First-principles data

1. Ge (germanium) in Fd-3m, cubic, ordered substitutional alloy with In occupying 1/16 of the Ge sites, neutral Ge15In supercell, space group F-43m: r2SCAN average lattice parameter a referred to the host unit cell 5.742 angstrom